- rhombohedral ordered Sr₀.₅Ca₀.₅O (#166), superlattice, 2/2 stacking: rigid-ion Morse (force field) bulk modulus 95 GPa
- monoclinic AgBaGaLi (#10), superlattice, 1/1 stacking: SevenNet-l3i5 (machine-learned potential) bulk modulus 34 GPa